Computed values

DFT (PBEsol) predicts that KB2TaO6 (R-3) has a static dielectric constant of 10.6. PET-OMAD-S (machine-learned potential) gives Ag2ZnSiSSe3 (Cm) (-2.4% biaxial strain in the (100) plane, other dimensions held) an E(ε) − E(0) of 12.13 meV per atom and an average in-plane stress (tensile positive) of -3.756 GPa. TASK predicts that half-Heusler TiIrAs has a directional harmonic mean hole mass ⟨1/mh*⟩⁻¹ of 0.378 m_0. PET-OMat-S (machine-learned potential) predicts that the lithium uranium oxide Li3UO4 (I4/mmm) (+2% uniaxial strain along [100]) has a lowest zone-center optical phonon frequency (negative if imaginary) of 121.0 1/cm. GAM gives CdHg2S2Se (Cmc2_1) a polycrystalline shear modulus in the Voigt-Reuss-Hill approximation of 14.71 GPa, a Young's modulus (Voigt–Reuss–Hill average) of 39.35 GPa, a Poisson's ratio (Voigt–Reuss–Hill average) of 0.337, a polycrystalline longitudinal sound velocity of 3.106 km s⁻¹, a S-wave velocity of the polycrystalline material of 1.539 km s⁻¹ and a θD^el of 166.9 K. HSE06 hybrid DFT gives BaPtZn2Sn intermetallic (I4mm) a formation energy per atom of -0.56 eV per atom. DFT (PBEsol) gives NaRhF6 (R-3) a computed Eg of 0.00 eV. DFT (PBEsol) gives the barium calcium niobium oxide Ba2CaNbO6 (C2/m) (-4.5% uniaxial strain along [100], other dimensions held) a lowest zone-center optical phonon frequency (negative if imaginary) of 15.03 1/cm. DFT (PBEsol) predicts that CaAlF6 (Fm-3m) (+0.75% uniaxial strain along [111]) has a lowest zone-center optical phonon frequency (negative if imaginary) of 46.85 1/cm. DFT-LDA gives the chromium iridium telluride CrIrTe (Cmcm) a mean density of states in a window of roughly ±0.2 eV centred on EF of 0.407 states/eV per atom. r2SCAN meta-GGA predicts that the barium zirconium niobium oxide Ba2ZrNbO6 (Fm-3m) has a bulk modulus K of 174 GPa. BEEF-vdW gives BaMgCu2 intermetallic (R-3m) a formation energy per atom of -0.11 eV per atom. optB88-vdW predicts that Sr2SeH2 (P-3m1) has a volume per atom of 22.6 Å^3/atom. DFT (PBEsol) gives ordered Cd0.125Zn0.875Se0.25Te0.75 (Pmm2) (+0.8% biaxial strain in the (010) plane) an E(ε) − E(0) of 1.030 meV per atom and an average in-plane stress (tensile positive) of 0.755 GPa. rMS-RPBEl gives Mg2InRu3Ir3Sn3 (Imm2) a mean density of states in a window of roughly ±0.4 eV centred on EF of 0.233 states/eV per atom. PET-MAD-S 1.6 (machine-learned potential) gives Mg2Si (Fm-3m) (at 6 GPa) a lowest zone-center optical phonon frequency (negative if imaginary) of 303.4 1/cm. DFT (PBEsol) predicts that ordered Ba0.5Sr0.5AlGaO4 (P-3) (+0.5% biaxial strain in the (0001) plane) has a computed Eg of 3.55 eV. CAM-B3LYP predicts that zinc-blende BeSe (-1.2% biaxial strain in the (111) plane) has a volume per atom of 16.7 Å^3/atom. r2SCAN meta-GGA predicts that BaCu2Al3 (P6/mmm) has an electron-phonon resistivity at 300 K of 17.3 micro-ohm cm. DFT (PBEsol) gives ordered ScAl0.75In0.25O3 (P-1) a directional harmonic mean hole mass ⟨1/mh*⟩⁻¹ of 1.850 m_0, a polycrystalline shear modulus in the Voigt-Reuss-Hill approximation of 96.56 GPa, a Young's modulus (Voigt–Reuss–Hill average) of 249.3 GPa, a maximum zone-centre vibrational frequency of the computational cell of 706.3 1/cm, a Poisson's ratio (Voigt–Reuss–Hill average) of 0.291 and a polycrystalline longitudinal sound velocity of 8.309 km s⁻¹. optB86b-vdW gives In3AlSbAs3 (R3m) (remark: doubtful: it includes the strain energy of another functional's geometry) a formation energy per atom of -0.19 eV per atom. TM predicts that MgYInCu intermetallic (F-43m) (on the lattice of MgYAgCu) has a computed Eg of 0.00 eV. LAK predicts that the barium iridium oxide Ba2IrO4 (I4/mmm) (+2.4% shear strain between [100] and [001]) has a mean density of states in a window of roughly ±0.2 eV centred on EF of 0.506 states/eV per atom. PET-MAD-S 1.6+D3(BJ) (machine-learned potential) gives PtS2Cl2 (C2/m) a polycrystalline shear modulus in the Voigt-Reuss-Hill approximation of 21.28 GPa, a Young's modulus (Voigt–Reuss–Hill average) of 52.96 GPa and a Poisson's ratio (Voigt–Reuss–Hill average) of 0.244.